ligand redistribution GeH$_{2}$Cl$_{2}$(g) + BH$_{3}$(g) → GeH$_{3}$Cl(g) + BH$_{2}$Cl(g)
functional: r2SCAN-D4//ωB97X-D3(BJ)
remark: not checked against measurements
enthalpy of reaction at 298 K: -32.3 kJ/mol

(101) surface of α-cristobalite SiO$_{2}$ with a single-silanol density of 4.9 nm⁻², Sb atom (in ClHOSb; bonded to O and Cl, and to O of the surface) of the adsorbed product of the step O-SbCl2* + H2O → O-SbCl(OH)* + HCl (earlier: SbCl3 binds at O-H and loses Cl as HCl), adsorbed at an areal density of 0.61/nm²
functional: r2SCAN ΔSCF on r2SCAN+rVV10 geometries
remark: its lab check passed, but had no case like this; its calibration, in a metal, may not carry over; the product may have lower forms; less sure, as electrons probably drifted into a level that the hole pulls down
E$_{B}$(Sb 3d5/2) (adsorbate-free surface E$_{vac}$ = 0, calibrated to one experimental line): 536.78 eV